Simulation summary

| crystal | system | theory | remark | core-level Ir 4f7/2 binding energy (from the Fermi level, calibrated to one measured line) [eV] | core-level Ir 4f7/2 binding-energy shift (relative to the substrate's own line) [eV] |
|---|---|---|---|---|---|
| bare Ir(111) | surface Ir atom (bonded to 9 Ir, and to Cl and Mo of the adsorbate; 0.1 Å above the adsorbate-free surface's top heavy atom) beside reacted MoOCl4 (split into Cl3MoO (on Ir) and Cl (on Ir)), coverage 0.98 per nm² | RPBE ΔSCF on r2SCAN+rVV10 geometries | its lab check passed, but had no case like this; other products may be lower | 60.55 | -0.26 |